Simulation summary

Sn5SeTe4 in I4/mmm; rev-vdW-DF2; bulk elastic modulus 42 GPa